r2SCAN+rVV10 run on (11-2)-oriented monoclinic Ti4CoN2 surface [C2/m, #12] finished: surface formation energy = 1.89 J/m^2
DFT (PBEsol) run on (021)-oriented orthorhombic Y2Ir5B4 surface [Fmmm, #69] finished: surface formation energy = 2.29 J/m^2
r2SCAN+U run on NdCrO3 [Pnma], (111) surface (remark: may be polar) finished: surface formation energy = 1.94 J/m^2
DFT (r2SCAN) run on Sc4Se3S [Cmmm], (201) surface finished: surface formation energy = 0.54 J/m^2
DFT (r2SCAN) run on ScZn8In7P8S8 [P1], (13-1) surface finished: surface formation energy = 0.57 J/m^2
DFT (r2SCAN) run on (331)-oriented cubic TlBa2SbO6 surface [Fm-3m, #225] (remark: may be polar) finished: surface formation energy = 1.11 J/m^2
DFT (r2SCAN) run on BaLaCuS3 [Pnma], (100) surface finished: surface formation energy = 0.57 J/m^2
r2SCAN+rVV10 run on (111)-oriented cubic Cs2Ba2(CO3)3 surface [I2_13, #199] finished: surface formation energy = 0.60 J/m^2
r2SCAN+rVV10 run on (201)-oriented monoclinic Ga4Sb2S9 surface [P2_1/m, #11] (remark: perhaps lowered by a distortion) finished: surface formation energy = 0.36 J/m^2
DFT (r2SCAN) run on (10-11)-oriented trigonal PbAs2O6 surface [P-31m, #162] finished: surface formation energy = 0.57 J/m^2
r2SCAN+rVV10 run on (102)-oriented tetragonal PrZnSbO surface [P4/nmm, #129] finished: surface formation energy = 0.75 J/m^2
DFT (r2SCAN) run on BaAg2Sn2 [I4/mmm], (101) surface finished: surface formation energy = 0.70 J/m^2
DFT (r2SCAN) run on (101)-oriented orthorhombic HfNb2Re surface [Immm, #71] finished: surface formation energy = 2.73 J/m^2
r2SCAN+rVV10 run on (203)-oriented monoclinic Sn4SI6 surface [C2/m, #12] (remark: may be polar) finished: surface formation energy = 0.25 J/m^2
DFT (r2SCAN) run on (100)-oriented tetragonal MnNi6Zn surface [P4/mmm, #123] finished: surface formation energy = 2.24 J/m^2
r2SCAN+D4 run on (100)-oriented orthorhombic Bi2Se3 surface [Pnma, #62] finished: surface formation energy = 0.22 J/m^2
DFT (r2SCAN) run on (201)-oriented monoclinic TlHgSe surface [C2/m, #12] finished: surface formation energy = 0.16 J/m^2
r2SCAN+rVV10 run on (111)-oriented tetragonal MgGeSb2 surface [I-42d, #122] (remark: may be polar) finished: surface formation energy = 0.69 J/m^2
DFT (r2SCAN) run on (116)-oriented orthorhombic Zn2AlO2N surface [Imm2, #44] finished: surface formation energy = 1.57 J/m^2
r2SCAN+rVV10 run on PbSn3 [P-4m2], (102) surface finished: surface formation energy = 0.66 J/m^2
DFT (PBEsol) run on (22-1)-oriented triclinic Ti4Nb3Mo2 surface [P-1, #2] finished: surface formation energy = 2.28 J/m^2
DFT (r2SCAN) run on Nb5Ga4 [P63/mcm], (11-22) surface finished: surface formation energy = 2.09 J/m^2
DFT (r2SCAN) run on (21-31)-oriented rhombohedral Zr2CoAl3 surface [R-3m, #166] finished: surface formation energy = 2.02 J/m^2
DFT (r2SCAN) run on Ca3Al2Ge3 [Pnma], (201) surface finished: surface formation energy = 0.91 J/m^2